DFT results

PtSb (platinum antimonide) (P6$_3$/mmc, No. 194) (initial structure: wurtzite) was studied in PET-MAD-S 1.6 (machine-learned potential), where its energy of formation equals -0.21 eV per atom.
Within DFT-PBEsol, cubic Rb$_2$MnF$_6$ is found to have a net moment of 0.33 μB per atom.
Within DFT-PBE, BaCdAlSi$_2$ (barium cadmium aluminum silicide) (P3m1, No. 156) is found to have an energy of formation of -0.12 eV per atom.
Within DFT-PBE, cubic TiS$_2$ (under biaxial strain of +0.75% in the (001) plane) (remark: without LO-TO splitting) is found to have a top optical phonon of 365 cm⁻¹.